Computed values

crystal & space group & method & result & experiment \\
\hline
Cu2NbO4F & No. 5 & DFT-r2SCAN & crystallographic density D_x 5.51 g/cm^3; formation energy with respect to competing phases 89 meV atom⁻¹; cohesive energy 5.15 eV atom⁻¹ & - \\
CuSc2Te2F4 & No. 14 & r²SCAN+rVV10 & crystallographic density D_x 4.33 g/cm^3; formation energy with respect to competing phases 35 meV atom⁻¹; cohesive energy 5.13 eV atom⁻¹; N(E_F) 0.11 per eV per atom & - \\
ScHf(CN2)2N & No. 2 & r²SCAN+rVV10 & crystallographic density D_x 4.41 g/cm^3; formation energy with respect to competing phases 56 meV atom⁻¹; cohesive energy 6.60 eV atom⁻¹ & - \\
Zr3Se5 & No. 70 & r²SCAN+rVV10 & crystallographic density D_x 5.82 g/cm^3; formation energy with respect to competing phases 5 meV atom⁻¹; cohesive energy 5.52 eV atom⁻¹; N(E_F) 0.37 per eV per atom & - \\
AlSn2Se5F & No. 10 & r²SCAN+rVV10 & crystallographic density D_x 5.09 g/cm^3; formation energy with respect to competing phases 30 meV atom⁻¹; cohesive energy 3.81 eV atom⁻¹; N(E_F) 0.05 per eV per atom & - \\
Cu15Fe3Sc16AlTiO38N & No. 8 & r²SCAN+U & crystallographic density D_x 4.55 g/cm^3; formation energy with respect to competing phases 57 meV atom⁻¹ & - \\
La2Ni2Se5 & No. 62 & r²SCAN+rVV10 & crystallographic density D_x 6.66 g/cm^3; formation energy with respect to competing phases 61 meV atom⁻¹; cohesive energy 4.94 eV atom⁻¹; N(E_F) 0.11 per eV per atom & - \\
Mn2WO6 & No. 8 & r²SCAN+U & crystallographic density D_x 5.29 g/cm^3; formation energy with respect to competing phases 199 meV atom⁻¹ & - \\
Ca2Cu2Te3 & C2/m & DFT-r2SCAN & crystallographic density D_x 5.24 g/cm^3; formation energy with respect to competing phases 33 meV atom⁻¹; cohesive energy 3.78 eV atom⁻¹; N(E_F) 0.01 per eV per atom & - \\
Ca2CuSn2As & R3m & DFT-r2SCAN & crystallographic density D_x 5.03 g/cm^3; formation energy with respect to competing phases 38 meV atom⁻¹; cohesive energy 3.62 eV atom⁻¹ & - \\
BaIn2ZrSe6 & No. 2 & DFT-r2SCAN & crystallographic density D_x 4.84 g/cm^3; formation energy with respect to competing phases 106 meV atom⁻¹; cohesive energy 4.02 eV atom⁻¹ & - \\
Ni3AgAs3 & Imma & r²SCAN+rVV10 & crystallographic density D_x 8.26 g/cm^3; cohesive energy 4.10 eV atom⁻¹; N(E_F) 0.418 per eV per atom & - \\
Cr3Fe3Ga2B & No. 189 & DFT-r2SCAN & crystallographic density D_x 7.28 g/cm^3; formation energy with respect to competing phases 214 meV atom⁻¹; cohesive energy 4.00 eV atom⁻¹; N(E_F) 0.48 per eV per atom & - \\
BaTi2O4 & No. 62 & r²SCAN+U & crystallographic density D_x 5.54 g/cm^3; formation energy with respect to competing phases 105 meV atom⁻¹ & - \\
CaSn(CO3)2 & R-3 & DFT-r2SCAN & crystallographic density D_x 3.52 g/cm^3; formation energy with respect to competing phases 112 meV atom⁻¹; cohesive energy 5.63 eV atom⁻¹ & - \\
WRh3As5 & Pnma & r²SCAN+rVV10 & crystallographic density D_x 9.74 g/cm^3; formation energy with respect to competing phases 145 meV atom⁻¹; cohesive energy 4.94 eV atom⁻¹; N(E_F) 0.39 per eV per atom & - \\
Bi2CuCoO6 & No. 14 & r²SCAN+U+rVV10 & crystallographic density D_x 9.21 g/cm^3 & - \\
Li2B3O4N & No. 36 & DFT-r2SCAN & crystallographic density D_x 2.99 g/cm^3; formation energy with respect to competing phases 87 meV atom⁻¹; cohesive energy 6.03 eV atom⁻¹ & - \\
GeS & No. 186 & DFT-r2SCAN & crystallographic density D_x 2.98 g/cm^3; formation energy with respect to competing phases 107 meV atom⁻¹; cohesive energy 3.61 eV atom⁻¹ & GeS (Pnma): cohesive energy 715 kJ/mol (heats of formation); GeS (amorphous): density 3.31 g/cm³ (red-brown form, specific gravity) \\
LaLu2N3 & No. 194 & DFT-r2SCAN & crystallographic density D_x 10.02 g/cm^3; cohesive energy 6.32 eV atom⁻¹ & - \\
MgSc6VN8 & Fm-3m & DFT-r2SCAN & crystallographic density D_x 4.35 g/cm^3; formation energy with respect to competing phases 51 meV atom⁻¹; cohesive energy 6.19 eV atom⁻¹; N(E_F) 0.15 per eV per atom & - \\
BiAl3Te6 & No. 162 & r²SCAN+rVV10 & crystallographic density D_x 5.28 g/cm^3; formation energy with respect to competing phases 53 meV atom⁻¹; cohesive energy 3.29 eV atom⁻¹ & - \\
ZrCo3Ge3 & No. 166 & DFT-r2SCAN & crystallographic density D_x 8.37 g/cm^3; formation energy with respect to competing phases 115 meV atom⁻¹; cohesive energy 4.75 eV atom⁻¹; N(E_F) 0.47 per eV per atom & - \\
Ti9N & No. 166 & DFT-r2SCAN & crystallographic density D_x 4.60 g/cm^3; formation energy with respect to competing phases 81 meV atom⁻¹; cohesive energy 5.05 eV atom⁻¹; N(E_F) 1.12 per eV per atom & - \\
Ti2Ru2Si & No. 166 & DFT-r2SCAN & crystallographic density D_x 7.85 g/cm^3; formation energy with respect to competing phases 103 meV atom⁻¹; cohesive energy 6.12 eV atom⁻¹; N(E_F) 0.28 per eV per atom & - \\
FeIrGa & Imm2 & r²SCAN+rVV10 & crystallographic density D_x 13.05 g/cm^3; formation energy with respect to competing phases 135 meV atom⁻¹; cohesive energy 5.41 eV atom⁻¹; N(E_F) 0.48 per eV per atom & - \\
Hg4SiO4 & No. 88 & r²SCAN+rVV10 & crystallographic density D_x 9.71 g/cm^3; cohesive energy 3.34 eV atom⁻¹ & - \\
BiPtS3 & P4/nmm & r²SCAN+rVV10 & crystallographic density D_x 8.54 g/cm^3; formation energy with respect to competing phases 360 meV atom⁻¹; cohesive energy 3.68 eV atom⁻¹; N(E_F) 0.35 per eV per atom & - \\
YHfSnN3 & No. 129 & r²SCAN+rVV10 & crystallographic density D_x 8.17 g/cm^3; formation energy with respect to competing phases 265 meV atom⁻¹; cohesive energy 6.00 eV atom⁻¹; N(E_F) 0.18 per eV per atom & - \\
ZrMoO5 & No. 62 & r²SCAN+rVV10 & crystallographic density D_x 3.30 g/cm^3; formation energy with respect to competing phases 73 meV atom⁻¹; cohesive energy 6.50 eV atom⁻¹ & - \\
BaRuI6 & No. 2 & DFT-r2SCAN & crystallographic density D_x 5.39 g/cm^3; formation energy with respect to competing phases 95 meV atom⁻¹; cohesive energy 2.75 eV atom⁻¹; N(E_F) 0.28 per eV per atom & - \\
MnZrSe3 & No. 141 & r²SCAN+rVV10 & crystallographic density D_x 5.12 g/cm^3; formation energy with respect to competing phases 51 meV atom⁻¹; cohesive energy 4.77 eV atom⁻¹ & - \\